First-principles data

Q: What does DFT-r2SCAN give for orthorhombic SnO$_4$Se in Ima2, #46?
A: The specific heat capacity at constant volume c$_V$ (T = 298 K) is 0.429 J g⁻¹ K⁻¹.

Q: What does r2SCAN+rVV10 give for orthorhombic BiMgBa$_2$Sb in Cmc2$_1$, #36?
A: The specific heat capacity at constant volume c$_V$ (T = 298 K) is 0.193 J g⁻¹ K⁻¹.

Q: What does DFT-r2SCAN give for orthorhombic Li$_2$GeO$_3$ in Cmc2$_1$, #36?
A: The specific heat capacity at constant volume c$_V$ (T = 298 K) is 0.786 J g⁻¹ K⁻¹.

Q: What does DFT-r2SCAN give for marcasite-type OsTe$_2$?
A: The specific heat capacity at constant volume c$_V$ (T = 298 K) is 0.160 J g⁻¹ K⁻¹.

Q: What does r2SCAN+rVV10 give for ZrTiS4 in P2/m?
A: The specific heat capacity at constant volume c$_V$ (T = 298 K) is 0.502 J g⁻¹ K⁻¹.

Task: estimate the r2SCAN+rVV10 result for rhombohedral Sn$_2$CaN$_2$ in R$\bar{3}$m, #166.
Answer: specific heat capacity at constant volume c$_V$ (T = 298 K) 0.348 J g⁻¹ K⁻¹

Q: What does DFT-r2SCAN give for Cs2Al2O(PO4)2 in P-1?
A: The specific heat capacity at constant volume c$_V$ (T = 298 K) is 0.476 J g⁻¹ K⁻¹.

Q: What does DFT-r2SCAN give for monoclinic Li2SnO3 in C2/c?
A: The specific heat capacity at constant volume c$_V$ (T = 298 K) is 0.644 J g⁻¹ K⁻¹.

Q: What does r2SCAN+rVV10 give for orthorhombic CsSeCN in Pnma, #62?
A: The specific heat capacity at constant volume c$_V$ (T = 298 K) is 0.342 J g⁻¹ K⁻¹.

Task: estimate the r2SCAN+rVV10 result for MgCdTeSe in R3m.
Answer: specific heat capacity at constant volume c$_V$ (T = 298 K) 0.277 J g⁻¹ K⁻¹

Task: estimate the DFT-r2SCAN result for tetragonal Bi$_2$O$_3$ in P$\bar{4}$2$_1$c, #114.
Answer: specific heat capacity at constant volume c$_V$ (T = 298 K) 0.228 J g⁻¹ K⁻¹

Task: estimate the DFT-r2SCAN result for Ag2S in Cmcm.
Answer: specific heat capacity at constant volume c$_V$ (T = 298 K) 0.288 J g⁻¹ K⁻¹

Q: What does DFT-r2SCAN give for orthorhombic La$_2$OS$_2$ in Pnma, #62?
A: The specific heat capacity at constant volume c$_V$ (T = 298 K) is 0.317 J g⁻¹ K⁻¹.

Q: What does r2SCAN+rVV10 give for monoclinic AuAgBaSiTe$_4$ in C2, #5?
A: The specific heat capacity at constant volume c$_V$ (T = 298 K) is 0.195 J g⁻¹ K⁻¹.

Task: estimate the r2SCAN+U+rVV10 result for triclinic WCl$_4$ in P$\bar{1}$, #2.
Answer: specific heat capacity at constant volume c$_V$ (T = 298 K) 0.352 J g⁻¹ K⁻¹

Q: What does r2SCAN+rVV10 give for trigonal Pd$_3$P$_2$Se$_6$S$_2$ in P$\bar{3}$m1, #164?
A: The specific heat capacity at constant volume c$_V$ (T = 298 K) is 0.318 J g⁻¹ K⁻¹.